DFT results

GGA-PBEsol predicts that LiVO2 [R-3m] (-2% uniaxial strain along [0001]) has a density of states within about 0.2 eV of the Fermi level of 0.518 states/eV per atom, a mean Fermi velocity of 2.848 10⁵ m/s, an energy relative to the unstrained cell of 2.707 meV/atom and a uniaxial stress, positive in tension of -4.992 GPa.